Calculated properties

* reaction Ti(N(CH3)2)(NH3)* → Ti(N(CH3)2)(NH2)* + H* on N/Ti-terminated TiN(100): harmonic transition-state theory on optB88-vdW//rev-vdW-DF2 (remark: the same calculation in rev-vdW-DF2 missed its lab check on barriers; the barrier may be too low, as DFT didn't follow the whole path) log₁₀ of the forward rate constant k_f (s⁻¹) at 200 °C 10.0, log₁₀ of the forward rate constant k_f (s⁻¹) at 300 °C 10.5, log₁₀ of the forward rate constant k_f (s⁻¹) at 400 °C 10.9, log10 of the site-normalized backward rate constant in s⁻¹ at unit coverages, 300 °C 2.2